First-principles data

RPBE predicts that Mg diffusion along the coincidence interface between Ru (0001) and the Ti-terminated (111) face of TiN (near-coincidence 16:13 cell, rotated through 13.9°, TiN layer under 0.3% and 0.3% in-plane strain) (remark: the same calculation in r2SCAN missed its lab check; an idealized interface) has a migration barrier of the pair of substitutional Mg and a vacancy on Ru sites (along [2-1-10]) of 2.19 eV and a migration barrier of the pair of substitutional Mg and a vacancy on Ru sites (along [01-10]) of 2.19 eV.